Computed values

Within AK13, CaV2O6 in C2/m (-2.4% biaxial strain in the (001) plane) is found to have a theoretical energy gap of 3.2 eV.